{"compound": "Sn2Sc4CN", "space_group": "P-3m1", "method": "r2SCAN", "calculated bandgap [eV]": 0.00}